When a C atom (in C10H24N3W; bonded to 3 H and C; one of 6 alike) of reacted W(NtBu)2(NMe2)2 (split into C10H24N3W (on Ru) and C2H6N (on Ru)) on pristine Ru(0001) (adsorbate coverage of 0.63 per nm²) is calculated with PBEsol ΔSCF on r²SCAN+rVV10 geometries (remark: not checked against measurements; other products may be lower; a charge-transfer final state, so the main line may lie higher), the core-level C 1s binding-energy shift (relative to C bonded to 3 H and C in gaseous W(NtBu)2(NMe2)2, after adding the adsorbate-free surface's work function) is 0.30 eV.

When a C atom (in C4H9S; bonded to 2 H and 2 C; one of 2 alike) of reacted BuSH (split into C4H9S (on Rh) and H (on Rh)) on pristine Rh(111) (adsorbate coverage of 1.01 per nm²) is calculated with r²SCAN ΔSCF on r²SCAN+rVV10 geometries (remark: not checked against measurements; other products may be lower), the core-level C 1s binding-energy shift (relative to C bonded to 2 H and 2 C in gaseous BuSH, 1.52 and 1.53 Å from its heavy neighbours, after adding the adsorbate-free surface's work function) is -1.16 eV, the initial-state part of the C 1s shift (relative to C bonded to 2 H and 2 C in gaseous BuSH, 1.52 and 1.53 Å from its heavy neighbours, after adding the adsorbate-free surface's work function) is 0.97 eV and the final-state (screening) part of the C 1s shift (relative to C bonded to 2 H and 2 C in gaseous BuSH, 1.52 and 1.53 Å from its heavy neighbours, after adding the adsorbate-free surface's work function) is -2.13 eV.

When a C atom (bonded to O and Mo, and to 3 Mo of the surface) of intact adsorbed Mo(CO)6 on Mo(110), with half a layer of O in threefold hollows (2×1) (coverage 0.89 per nm²) is calculated with RPBE ΔSCF on r²SCAN+rVV10 geometries (remark: not checked against measurements; at best metastable, as a reacted form is lower), the C 1s core-level shift (work function of the adsorbate-free surface added) with respect to C bound to O and Mo in gaseous molybdenum hexacarbonyl is -3.64 eV.

When B on Si's site next to F on C's site in 4H-SiC (P63mc) (4H polytype, charge +2, on the Si site with 4 C at 1.88 to 1.89 Å and the C site with 4 Si at 1.88 to 1.90 Å, atom: C with 1 B at 1.63 Å and 3 Si at 1.91 to 1.92 Å, 1.6 Å from the defect) is calculated with HSE06 ΔSCF on r²SCAN geometries (remark: such values missed their lab check), the C 1s BE shift referenced to the same crystallographic site in the pristine host is 0.87 eV and the ΔE<sub>B</sub>(C 1s) relative to the perfect-crystal C site average is 0.84 eV.

When a C atom (in C9H15Pt; bonded to 3 H and Pt; 5.4 Å above the adsorbate-free surface's top heavy atom) of the adsorbed product of the step Pt(MeCp)Me3 → C9H15Pt* + H* (Pt(MeCp)Me3 dissociates at a C-H bond of the ring's methyl) on Ir(111)-(2×2) with 0.25 ML of O in fcc sites (adsorbate coverage of 0.98 per nm²) is calculated with r²SCAN ΔSCF on r²SCAN+rVV10 geometries (remark: not checked against measurements; the product may have lower forms; a charge-transfer final state, so the main line may lie higher), the C 1s CLS vs. C bonded to 3 H and Pt in gaseous (CH3C5H4)Pt(CH3)3, aligned to the vacuum level by adding the adsorbate-free slab's work function is 0.52 eV and the final-state (screening) part of the C 1s shift (relative to C bonded to 3 H and Pt in gaseous Pt(MeCp)Me3, after adding the adsorbate-free surface's work function) is -1.81 eV.

We ran r²SCAN ΔSCF on r²SCAN+rVV10 geometries on a C atom (in CH3O3S; bonded to 3 H and S) of the adsorbed product of the step OH* + MeSO3H → O3SMe* + H2O on SiO<sub>2</sub> (amorphous, 4.1 surface OH per nm²) (adsorbate coverage of 0.69 per nm²) (remark: not checked against measurements; one small patch, and a learned potential made the glass; the surface is metastable, as it has a lower form; the product may have lower forms) and found that its C 1s core-level shift relative to C bonded to 3 H and S in gas-phase MeSO3H is -0.04 eV, its initial-state part of the C 1s shift (relative to C bonded to 3 H and S in gaseous MeSO3H) is 0.63 eV and its final-state (screening) part of the C 1s shift (relative to C bonded to 3 H and S in gaseous MeSO3H) is -0.67 eV.

When a C atom (bonded to 2 H and 2 C) of intact adsorbed Si(nPr)Cl3 on (-111)-oriented monoclinic HfO<sub>2</sub> after surface hydroxylation (2.3 × 10¹⁴ terminal and 2.3 × 10¹⁴ bridging OH groups/cm²) (adsorbate coverage of 0.76 per nm²) is calculated with PBEsol ΔSCF on r²SCAN+rVV10 geometries (remark: not checked against measurements; at best metastable, as a reacted form is lower), the core-level C 1s binding-energy shift (relative to C bonded to 2 H and 2 C in gaseous Si(nPr)Cl3) is -1.02 eV.

We ran PBEsol ΔSCF on r²SCAN+rVV10 geometries on a C atom (in a molecule with no bond to the surface; bonded to 2 C and N) of intact adsorbed aniline on surface-hydroxylated (0001) α-Al<sub>2</sub>O<sub>3</sub> (areal density of bridging OH = 15.3 nm⁻²) (adsorbate coverage of 0.73 per nm²) (remark: not checked against measurements) and found that its C 1s core-level shift relative to C bonded to N and 2 C in gas-phase aniline is -0.63 eV.

When a C atom (bonded to 3 H and N; 2.0 Å above the adsorbate-free surface's top heavy atom) of intact adsorbed SiMe3(NMe2) on clean β-Si<sub>3</sub>N<sub>4</sub>(0001) slab (adsorbate coverage of 0.67 per nm²) is calculated with PBEsol ΔSCF on r²SCAN+rVV10 geometries (remark: not checked against measurements; the surface is metastable, as it has a lower form; at best metastable, as a reacted form is lower), the C 1s core-level shift relative to C bonded to 3 H and one N in gas-phase SiMe3(NMe2) is 0.21 eV.

We ran RPBE ΔSCF on r²SCAN+rVV10 geometries on a C atom (bonded to 3 H and Pt; 6.3 Å above the adsorbate-free surface's top heavy atom) of intact adsorbed Pt(MeCp)Me3 on bare CoSi2(111), ending in a Si-Co-Si trilayer (coverage 0.91 per nm²) (remark: not checked against measurements; a charge-transfer final state, so the main line may lie higher) and found that its C 1s CLS vs. C bonded to 3 H and Pt in gaseous (CH3C5H4)Pt(CH3)3, aligned to the vacuum level by adding the adsorbate-free slab's work function is -0.03 eV.

We ran PBEsol ΔSCF on r²SCAN+rVV10 geometries on a C atom (in C6H18HfN3; bonded to 3 H and N; C-N 1.45 Å; one of 5 alike) of the adsorbed product of the step O-H* + Hf(NMe2)4 → O-Hf(NMe2)3* + HNMe2 on InGaZnO<sub>4</sub> (amorphous, 6.9 surface OH per nm²) (adsorbate coverage of 0.86 per nm²) (remark: not checked against measurements; one small patch, and a learned potential made the glass; the surface is metastable, as it has a lower form; the product may have lower forms) and found that its C 1s ΔBE (ref.: C bound to 3 H and 1 N in gaseous Hf[N(CH3)2]4) is -1.07 eV.

When a C atom (in C4H10Ga; bonded to 2 H, C and Ga; one of 2 alike) of reacted GaEt3 (split into C4H10Ga (on Al and Ni) and C2H5 (on Al and Ni)) on clean NiAl(110) slab (adsorbate coverage of 1.08 per nm²) is calculated with RPBE ΔSCF on r²SCAN+rVV10 geometries (remark: not checked against measurements; other products may be lower), the core-level C 1s binding-energy shift (relative to C bonded to 2 H, C and Ga in gaseous GaEt3, after adding the adsorbate-free surface's work function) is -1.39 eV.